Compound	Space group	Case	Functional	Work of adhesion to Ag(111) by r2SCAN [J/m²]	Wetting ratio with Ag(111) by r2SCAN	Energy of the interface with Ag(111) by r2SCAN [J/m²]
trigonal Ti2Re	P-3m1	partner: Ag(111)	r2SCAN	2.56	1.41	0.87